DFT results

crystal, space group, theory, remark, result
RhPt4Cu7, P-3m1, r2SCAN meta-GGA, -, mean atomic spin moment of rhodium including its induced spin density 0.54 μB
C24H48N2O2, No. 2, r2SCAN+SOC, -, valence-band spin-splitting energy 0.00 meV; spin-splitting coefficient α_VB 0.00 eV Å; conduction-electron spin splitting 0.00 meV; spin-splitting coefficient α for conduction electrons 0.00 eV Å
Cl2Hg3Se2, No. 199, r2SCAN+rVV10, -, mean Bader effective charge Q_B of Hg 0.58 e; mean Bader effective charge Q_B of Se -0.22 e; mean Bader effective charge Q_B of Cl -0.65 e
SrSn(AsO4)2, P-3, r2SCAN meta-GGA, -, electron effective mass for density of states calculations 0.44 m₀; effective conduction band density of states (300 K) 7.4e+18 per cm³; E_CB2 − E_CB1 2.31 eV; hole eff. mass 4.6 m₀; hole density-of-states effective mass 7.0 m₀; hole effective density of states (Nv) at room temperature 4.6e+20 per cm³
Ti6CuC4, Cmcm, r2SCAN meta-GGA, -, main component V_zz of the EFG tensor at Cu -4.35 ×10²¹ V/m²; quadrupole asymmetry parameter for copper 0.32; magnitude of e²qQ/h at the Cu site 23.1 MHz; max. NQR freq. (Cu) 11.8 MHz
C18H18FNO, No. 2, r2SCAN+rVV10 shifted to the HSE06 gap, -, direct absorption onset at α = 1 μm⁻¹ 4.15 eV; calculated absorption onset relative to the band gap 0.05 eV; direct absorption onset at α = 10 μm⁻¹ 4.22 eV; direct absorption coefficient at 589 nm 0.00 per μm; limiting efficiency of a 0.5-micrometre-thick solar cell based on the direct absorption spectrum 0.0 %
Ga2NiSr2Zn, No. 72, r2SCAN meta-GGA, -, mean Bader basin volume V_Bader of Sr 22.5 Å3; mean Bader basin volume V_Bader of Ni 17.2 Å3; mean Bader basin volume V_Bader of Zn 18.7 Å3; mean Bader basin volume V_Bader of Ga 30.0 Å3
La5Si2Te, No. 140, r2SCAN meta-GGA, -, silicon site moment -0.03 μB
Br6CaRbU, No. 163, r2SCAN+U, -, ΔE_f -2.0 eV per atom
HfRhAl5, P4/mmm, r2SCAN meta-GGA, -, DOS at the Fermi level (SOC included) 0.29 per eV per atom; SOC-corrected cohesive energy 4.80 eV per atom
GeRh2Sb, No. 11, r2SCAN meta-GGA, -, mean Bader effective charge Q_B of Rh -0.46 e; mean Bader effective charge Q_B of Ge 0.41 e; mean Bader effective charge Q_B of Sb 0.51 e
Cr3Mg2ScSe8, No. 166, r2SCAN meta-GGA, -, Sc 3d orbital occupancy per atom 1.6; Cr 3d orbital occupancy per atom 4.7; normalized first moment of the occupied Cr 3d projected density of states about the VBM -1.97 eV; Se 4p orbital occupancy per atom 4.9; normalized first moment of the occupied Se 4p projected density of states about the VBM -2.44 eV
GaPtSr2, No. 11, r2SCAN meta-GGA, -, net spin magnetic moment including spin–orbit interaction 0.31 μB per formula unit
La3ScSe6, No. 58, r2SCAN+rVV10, -, E_hull 0.0 meV atom⁻¹; cohesive energy of the solid 5.59 eV per atom; theoretical density 5.89 g cm⁻³
ordered In0.5Ga0.5Bi, No. 12, r2SCAN+rVV10, "metallic, and in good metals electrons carry most of the heat", B/G 2.17; speed of sound (longitudinal) 2.81 km s⁻¹; transverse speed of sound 1.50 km s⁻¹; Debye sound velocity v_D 1.68 km s⁻¹; T_D 165 K; minimum lattice thermal conductivity 0.35 W/m-K
LaScPd4, Cmcm, r2SCAN meta-GGA, -, imaginary part of the dielectric constant due to interband transitions at 3 eV 17; imaginary part of the dielectric constant due to interband transitions at 5 eV 7.8